Simulation summary

crystal	symmetry	functional	remark	isotropic aggregate V_S [km s⁻¹]	Debye temperature from elastic constants [K]
Ba₂Ca₂Au₄As₃P	Cm	PET-OMAD-S (machine-learned potential)	-	2.079	239.8
Al₅PSb₄	I4̄	PBEsol	-	2.808	309.3
TiCo4Cu3	I4/mmm	r2SCAN	doubtful	2.957	433.5
Ba₂La₂O₂SeS₂	C2/m	PBEsol	-	1.977	221.7